Computed values

Formula, System, Functional, Remark, Energy of the proposed path's top relative to the gas-phase reactant [eV]
reaction Ti(CH3)Cl3* → TiCl3* + CH3* on Al-terminated γ-TiAl(110) precovered with 8.8 Cl per nm², 1.37 nm² cell, rev-vdW-DF2, "this method missed its lab check on clean surfaces' barriers; the layer has a lower arrangement that the search missed; the surface itself rearranges; counts from the reactant's rearranged layer; the top may be too high, as its layer is in a higher form than the reactant's; the search may have missed a lower arrangement of the layer; may include a further rebuilding of the surface; the layer is metastable; no saddle, and the path may rise further", 1.32
O3* → O2* + O* on Ru(0001) precovered with 2.9 PF3/nm², 1.02 nm² cell, RPBE//rev-vdW-DF2, no saddle was found on the path, 0.02
AlCl3(ad) → AlCl2(ad) + Cl(ad) on Al/Co-terminated CoAl(110) precovered with 17.6 × 10¹⁴ Co atoms/cm², 0.91 nm² cell, RPBE//rev-vdW-DF2, may include the slab's own magnetism; no saddle was found on the path; further bonds break past the saddle, -0.67
the reaction Co(tmeda)Cl2* → Co(tmeda)Cl* + Cl* on Si-terminated CoSi2(111) precovered with 6.1 I per nm², "1.49 nm² cell, tmeda: tetramethylethylenediamine", RPBE//rev-vdW-DF2, "the layer rearranges into a higher form than its reference, and a lower one may exist; the search may have missed a lower arrangement of the layer; any barrier to entering the layer is left out; no saddle, and the path may rise further", 3.14
"Si3H8(ads) → SiH3SiH2SiH2(ads) + H(ads) on NbSi2(10-12) (Si termination, Nb precoverage 16.9 nm⁻²)", 1.53 nm² cell, r2SCAN+rVV10//rev-vdW-DF2, "the same calculation in rev-vdW-DF2 missed its lab check on clean surfaces' barriers; the surface itself rearranges; the layer rearranges into a lower form than its reference; the layer is metastable; no saddle, as the path falls straight to the products; a reactant or product has no intact minimum; further bonds break past the saddle", -2.76
"SiHCl3(ads) → SiCl3(ads) + H(ads) on Si-terminated NiSi2(111), CH2CHCH2-precovered at 5.2 nm⁻²", 1.15 nm² cell, RPBE//rev-vdW-DF2, the layer has a lower arrangement that the search missed; the surface itself rearranges; the search may have missed a lower arrangement of the layer; no saddle was found on the path, 1.65
"*Al(C2H5)3 → *Al(C2H5)2 + *C2H5 on IrAl(110) (Al/Ir-terminated, Ir precoverage 15.6 nm⁻²)", 1.02 nm² cell, RPBE//rev-vdW-DF2, "no saddle, as the path falls straight to the products", -1.38
reaction Co(tmeda)Cl2* → Co(tmeda)Cl* + Cl* on Co(0001), tmeda: tetramethylethylenediamine, optB88-vdW//rev-vdW-DF2, the same calculation in rev-vdW-DF2 missed its lab check; the path may not begin at the reactant's pose; it probably has a faster way to split; no saddle was found on the path; further bonds break past the saddle, -3.01
reaction Cu(P(CH3)3)(acac)* → Cu(P(CH3)3)* + acac* on Al-terminated θ-CuAl2(001) precovered with 2.7 CH3CH(CH2)CH3 per nm², "1.83 nm² cell, acac: acetylacetonate", r2SCAN+rVV10//rev-vdW-DF2, "the same calculation in rev-vdW-DF2 missed its lab check on clean surfaces' barriers; the layer rearranges into a higher form than its reference, and a lower one may exist; the search may have missed a lower arrangement of the layer; no saddle, as the path falls straight to the products", -4.02
the reaction SiH2I2* → SiH2I* + I* on Si-terminated TaSi2(10-12) precovered with 7.9 CH3O per nm², 1.53 nm² cell, RPBE//rev-vdW-DF2, "the layer has a lower arrangement that the search missed; the surface itself rearranges; counts from the reactant's rearranged layer; the top may be too high, as its layer is in a higher form than the reactant's; the search may have missed a lower arrangement of the layer; may include a further rebuilding of the surface; the barrier may be far too high, as the top wasn't joined to the reactant; no saddle, as the path falls straight to the products; further bonds break past the saddle", 2.84
the reaction Si3H8* → SiH3SiH2* + SiH3* on Si-terminated tetragonal WSi2(112) precovered with 9.6 CO per nm², 1.24 nm² cell, rev-vdW-DF2, "this method missed its lab check on clean surfaces' barriers; the layer has a lower arrangement that the search missed; the surface itself rearranges; counts from the reactant's rearranged layer; the search may have missed a lower arrangement of the layer; may include a further rebuilding of the surface; the layer is metastable; a lower path may have been missed; no saddle, and the path may rise further", 2.37
Pt(CH3)2(cod)* → Pt(CH3)2* + cod* step on the (111) facet of Pt, "cod: 1,5-cyclooctadiene", RPBE//rev-vdW-DF2, "it probably has a faster way to split; no saddle, and the path may rise further", 0.39
formation of Ir(CH2CHCH2)2* and CH2CHCH2* from Ir(CH2CHCH2)3* on iridium (111) precovered with CO at an areal density of 5.6 × 10¹⁴ cm⁻², 1.61 nm² cell, r2SCAN+rVV10//rev-vdW-DF2, "the same calculation in rev-vdW-DF2 missed its lab check on clean surfaces' barriers; the barrier may be too high, as the path starts above the reactants' lowest state; any barrier to entering the layer is left out; no saddle was found on the path", -1.06
the reaction MoF6* → MoF5* + F* on Si-terminated tetragonal MoSi2(112) precovered with 14.5 F per nm², 1.24 nm² cell, RPBE//rev-vdW-DF2, "the layer has a lower arrangement that the search missed; the surface itself rearranges; counts from the reactant's rearranged layer; the top may be too high, as its layer is in a higher form than the reactant's; may include a further rebuilding of the surface; any barrier to entering the layer is left out; no saddle was found on the path", 0.65
decomposition of surface-bound RhCl3 to surface-bound RhCl2 and Cl on Rh(111) with 15.9 coadsorbed Zn atoms per nm², 1.01 nm² cell, rev-vdW-DF2, "this method missed its lab check on clean surfaces' barriers; no saddle, as the path falls straight to the products; a reactant or product has no intact minimum", -1.75
reaction Al(C2H5)2(Cp)* → Al(C2H5)2* + (Cp)* on Al-terminated NiAl(100), -, optB88-vdW//rev-vdW-DF2, the same calculation in rev-vdW-DF2 missed its lab check; no saddle was found on the path, -2.76